Calculated properties

Formula  Symmetry  Functional  Theoretical band gap E_g [eV]
Al2InGaN4  P2/m  GW (G0W0@PBE)  2.4